Simulation summary

Task: estimate the r²SCAN result for intermetallic BaCa5Mg6 (space group Cmmm).
Answer: Ba-5d N(EF) per eV per Ba atom 1.45 and Ca-3d N(EF) per eV per Ca atom 0.81

Task: estimate the r²SCAN+rVV10 result for the copper indium chromium telluride CuInCrTe3 (space group P21/m).
Answer: Cu-3d N(EF) per eV per Cu atom 0.21, In-5s N(EF) per eV per In atom 0.18, In-5p N(EF) per eV per In atom 0.060, Cr-3d N(EF) per eV per Cr atom 0.24, Te-5s N(EF) per eV per Te atom 0.008 and Te-5p N(EF) per eV per Te atom 0.40

Task: estimate the r²SCAN result for Y4NiPd3 (space group Pmm2).
Answer: Y-4d N(EF) per eV per Y atom 0.81, Ni-3d N(EF) per eV per Ni atom 0.32 and Pd-4d N(EF) per eV per Pd atom 0.11

Q: What does r²SCAN give for the magnesium ruthenium iridium oxide MgRuIrO6 (space group P-31c)?
A: The Ru-4d N(EF) per eV per Ru atom is 0.55, the Ir-5d N(EF) per eV per Ir atom is 1.25 and the O-2p N(EF) per eV per O atom is 0.30.

Task: estimate the r²SCAN result for intermetallic Mg6Ga10Al (space group P-31m).
Answer: Ga-4s N(EF) per eV per Ga atom 0.11, Ga-4p N(EF) per eV per Ga atom 0.40 and Al-3p N(EF) per eV per Al atom 0.28

Q: What does r²SCAN give for intermetallic Ag2ZnIn (space group P4/mmm)?
A: The Ag-4d N(EF) per eV per Ag atom is 0.037, the Zn-3d N(EF) per eV per Zn atom is 0.003, the In-5s N(EF) per eV per In atom is 0.11 and the In-5p N(EF) per eV per In atom is 0.27.

Task: estimate the r²SCAN result for Sc6BiAs3P2 (space group C2/m).
Answer: Sc-3d N(EF) per eV per Sc atom 0.18, Bi-6s N(EF) per eV per Bi atom 0.001, Bi-6p N(EF) per eV per Bi atom 0.19, As-4s N(EF) per eV per As atom 0.001, As-4p N(EF) per eV per As atom 0.079 and P-3p N(EF) per eV per P atom 0.060

Task: estimate the r²SCAN result for intermetallic Zr6Rh5Cu (space group Immm).
Answer: Zr-4d N(EF) per eV per Zr atom 1.07, Rh-4d N(EF) per eV per Rh atom 0.77 and Cu-3d N(EF) per eV per Cu atom 0.16

Q: What does r²SCAN give for Sc6AsSe3S2 (space group C2/m)?
A: The Sc-3d N(EF) per eV per Sc atom is 0.81, the As-4s N(EF) per eV per As atom is 0.006, the As-4p N(EF) per eV per As atom is 0.068, the Se-4p N(EF) per eV per Se atom is 0.069 and the S-3p N(EF) per eV per S atom is 0.031.

Q: What does r²SCAN give for intermetallic YSc2Al3 (space group P4/mmm)?
A: The Y-4d N(EF) per eV per Y atom is 0.45, the Sc-3d N(EF) per eV per Sc atom is 0.57 and the Al-3p N(EF) per eV per Al atom is 0.11.

Q: What does r²SCAN give for intermetallic Ti4Rh3Pd (space group Pmma)?
A: The Ti-3d N(EF) per eV per Ti atom is 1.10, the Rh-4d N(EF) per eV per Rh atom is 0.37 and the Pd-4d N(EF) per eV per Pd atom is 0.24.

Task: estimate the r²SCAN result for intermetallic Sc4Zr9Zn11 (space group Cmmm).
Answer: Sc-3d N(EF) per eV per Sc atom 0.73, Zr-4d N(EF) per eV per Zr atom 0.93 and Zn-3d N(EF) per eV per Zn atom 0.012

Q: What does r²SCAN give for intermetallic Ni3Au2In2 (space group R-3m)?
A: The Ni-3d N(EF) per eV per Ni atom is 0.69, the Au-5d N(EF) per eV per Au atom is 0.12, the In-5s N(EF) per eV per In atom is 0.095 and the In-5p N(EF) per eV per In atom is 0.36.

Q: What does r²SCAN give for Zr2TiNi4P4 (space group Pm)?
A: The Zr-4d N(EF) per eV per Zr atom is 0.31, the Ti-3d N(EF) per eV per Ti atom is 0.40, the Ni-3d N(EF) per eV per Ni atom is 0.20 and the P-3p N(EF) per eV per P atom is 0.075.

Q: What does r²SCAN give for Sc8CAs3Se4 (space group R-3m)?
A: The Sc-3d N(EF) per eV per Sc atom is 0.67, the C-2p N(EF) per eV per C atom is 0.051, the As-4s N(EF) per eV per As atom is 0.004, the As-4p N(EF) per eV per As atom is 0.074 and the Se-4p N(EF) per eV per Se atom is 0.070.

Q: What does r²SCAN give for intermetallic La2Pt4Zn3Al (space group P-4m2)?
A: The La-5d N(EF) per eV per La atom is 0.81, the La-4f N(EF) per eV per La atom is 0.10, the Pt-5d N(EF) per eV per Pt atom is 0.18, the Zn-3d N(EF) per eV per Zn atom is 0.011 and the Al-3p N(EF) per eV per Al atom is 0.65.

Q: What does r²SCAN give for Nb10Ge6C (space group P-31m)?
A: The Nb-4d N(EF) per eV per Nb atom is 0.80, the Ge-4s N(EF) per eV per Ge atom is 0.012, the Ge-4p N(EF) per eV per Ge atom is 0.11 and the C-2p N(EF) per eV per C atom is 0.062.

Task: estimate the r²SCAN result for intermetallic LaAgInGa2 (space group I-4m2).
Answer: Ga-4p N(EF) per eV per Ga atom 0.20

Task: estimate the r²SCAN result for intermetallic FeCo5 (space group P-3m1).
Answer: Fe-3d N(EF) per eV per Fe atom 0.37 and Co-3d N(EF) per eV per Co atom 0.73

Task: estimate the r²SCAN result for intermetallic Mg3IrIn (space group P21/m).
Answer: Ir-5d N(EF) per eV per Ir atom 0.42, In-5s N(EF) per eV per In atom 0.081 and In-5p N(EF) per eV per In atom 0.45

Q: What does r²SCAN give for La4GaSiN (space group Cmcm)?
A: The La-5d N(EF) per eV per La atom is 0.53, the La-4f N(EF) per eV per La atom is 0.074, the Ga-4s N(EF) per eV per Ga atom is 0.024, the Ga-4p N(EF) per eV per Ga atom is 0.67, the Si-3p N(EF) per eV per Si atom is 0.10 and the N-2p N(EF) per eV per N atom is 0.028.

Q: What does r²SCAN give for intermetallic Zr3ZnGa3 (space group C2/m)?
A: The Zr-4d N(EF) per eV per Zr atom is 0.83, the Zn-3d N(EF) per eV per Zn atom is 0.018, the Ga-4s N(EF) per eV per Ga atom is 0.009 and the Ga-4p N(EF) per eV per Ga atom is 0.14.

Task: estimate the r²SCAN result for intermetallic TiPd2Zn (space group Fm-3m).
Answer: Ti-3d N(EF) per eV per Ti atom 1.40, Pd-4d N(EF) per eV per Pd atom 0.30 and Zn-3d N(EF) per eV per Zn atom 0.007

Task: estimate the r²SCAN result for NbRu2Zn (space group P4/mmm).
Answer: Nb-4d N(EF) per eV per Nb atom 0.24, Ru-4d N(EF) per eV per Ru atom 0.78 and Zn-3d N(EF) per eV per Zn atom 0.036

Task: estimate the r²SCAN result for Ca2CuGeSi2 (space group Fmmm).
Answer: Ca-3d N(EF) per eV per Ca atom 0.14, Cu-3d N(EF) per eV per Cu atom 0.032, Ge-4s N(EF) per eV per Ge atom 0.002, Ge-4p N(EF) per eV per Ge atom 0.10 and Si-3p N(EF) per eV per Si atom 0.14

Q: What does r²SCAN give for intermetallic Pd6PtZn (space group P4/mmm)?
A: The Pd-4d N(EF) per eV per Pd atom is 1.34, the Pt-5d N(EF) per eV per Pt atom is 1.76 and the Zn-3d N(EF) per eV per Zn atom is 0.010.

Q: What does r²SCAN give for the titanium iron phosphide TiFe6P4 (space group P-6m2)?
A: The Ti-3d N(EF) per eV per Ti atom is 0.32, the Fe-3d N(EF) per eV per Fe atom is 0.32 and the P-3p N(EF) per eV per P atom is 0.044.

Task: estimate the r²SCAN result for Y4C2TeSe (space group P-6m2).
Answer: Y-4d N(EF) per eV per Y atom 0.12, C-2p N(EF) per eV per C atom 0.037, Te-5s N(EF) per eV per Te atom 0.00, Te-5p N(EF) per eV per Te atom 0.21 and Se-4p N(EF) per eV per Se atom 0.017

Task: estimate the r²SCAN result for intermetallic LaPd2Zn9 (space group I41/amd).
Answer: La-5d N(EF) per eV per La atom 1.14, La-4f N(EF) per eV per La atom 0.14, Pd-4d N(EF) per eV per Pd atom 0.22 and Zn-3d N(EF) per eV per Zn atom 0.009

Task: estimate the r²SCAN+rVV10 result for the copper ruthenium chloride Cu2RuCl6 (space group R-3).
Answer: Cu-3d N(EF) per eV per Cu atom 0.53, Ru-4d N(EF) per eV per Ru atom 2.25 and Cl-3p N(EF) per eV per Cl atom 0.21

Q: What does r²SCAN give for Mg2Ag6Sn (space group C2/m)?
A: The Ag-4d N(EF) per eV per Ag atom is 0.033, the Sn-5s N(EF) per eV per Sn atom is 0.068 and the Sn-5p N(EF) per eV per Sn atom is 0.49.

Task: estimate the r²SCAN result for intermetallic Zr5NbRu6 (space group Immm).
Answer: Zr-4d N(EF) per eV per Zr atom 0.28, Nb-4d N(EF) per eV per Nb atom 0.62 and Ru-4d N(EF) per eV per Ru atom 0.41